Calculated properties

Compound & Symmetry & Functional & ω$_{p}$ [eV] & RMS Fermi velocity [×10⁵ m/s] & Electrical resistivity times electron MFP [×10⁻¹⁶ Ω m²] & Smallest principal plasma frequency [eV] & Largest principal plasma frequency [eV] & Electrical resistivity times electron mean free path (ρ·λ) for transport along the best axis [×10⁻¹⁶ Ω m²] \\
\hline
NiPt$_{5}$ & C2/m & r2SCAN & 6.29 & 5.01 & 7.17 & 5.16 & 7.27 & 5.53 \\